Computed values

When monoclinic Mn2CoNiP2 [P21/m] is calculated with vdW-DF-cx, the computed energy gap is 0.00 eV.

We ran MS2 on Hf2N2O [P2/c] and found that its computed energy gap is 2.22 eV.

When orthorhombic ordered Sn0.5Si0.5O2 [Cmmm] (under +2.25% shear between [001] and [010]) is calculated with GGA-PBEsol, the computed energy gap is 2.06 eV.

We ran PBEsol0 on rutile (TiO2) and found that its computed energy gap is 4.04 eV. Measurements on it find a band gap of 3.0 eV (rutile).